First-principles data

Be6SiC4 (P-4m2) by HSE -> theoretical direct band gap 1.59 eV